First-principles data

At the DFT (PBE) level, a (001) film of ScLuO3 (about 12 Å thick (on the ordered crystal's own axes)) shows an E_vac − E_CBM of 2.11 eV. According to HSE03, the AlGa2B3N6 (010) surface (Cm) (8.6 Å thick film) (remark: doubtful: the cells may differ in a second way, such as a distortion that only some of them made, so their differences needn't come from the stated change) has an E_vac − E_CBM of 2.78 eV. According to r2SCAN meta-GGA, a (100)-oriented film of LaSbTe (roughly 9 angstroms thick, using the ordered phase's crystallographic axes) has an E_vac − E_CBM of 4.16 eV. According to HSE06@PBE, the ordered KBeAs0.5P0.5 (11-20) surface (P-6m2) (5.7 Å thick film) has an E_vac − E_CBM of 2.17 eV. According to DFT (PBE), the (010) surface of ZrWN2O2 (Pc) (10.2 Å film) has an E_vac − E_CBM of 4.97 eV. According to DFT (PBE), the zinc-blende GaN (110) surface (9.6 Å thick film) has an E_vac − E_CBM of 4.17 eV. Measurements on GaN (P63mc) find an electron affinity of 4.1 eV (n-type). According to PBE+D3, a sheet of CdCl2 (P-4m2) (5 layers) has an E_vac − E_CBM of 4.66 eV. According to HSE06 hybrid DFT, an atomically thin sheet of GeSb2Se2Te2 (Cm) (1L) (remark: doubtful) has an E_vac − E_CBM of 5.61 eV. According to PBE+D3(BJ), an atomically thin sheet of Pt3SSe5 (Cm) (1L) (remark: doubtful) has an E_vac − E_CBM of 4.23 eV. According to WC, a (10-10)-oriented film of ZnO (~11 Å thick) has an E_vac − E_CBM of 4.88 eV. At the HSEsol level, the Sn2Sb2Se5 (010) surface (Cm) (11.8 Å thick film) shows an E_vac − E_CBM of 3.76 eV. According to HSE06+D3(BJ), the (110) surface of CdO (F-43m) (10.8 Å film) has an E_vac − E_CBM of 5.04 eV.